DFT results

When AgCuAu<sub>2</sub>Sn<sub>2</sub> in Immm is calculated with r2SCAN meta-GGA, the near-Fermi-level density of states (DOS, window half-width ≈ 0.2 eV) is 0.316 states/eV per atom.

We ran HSE06 hybrid DFT on the (110) face of V<sub>3</sub>W<sub>5</sub> in P4/mmm (4.4-Å-thick slab) and found that its near-Fermi-level density of states (DOS, window half-width ≈ 0.2 eV) is 0.990 states/eV per atom.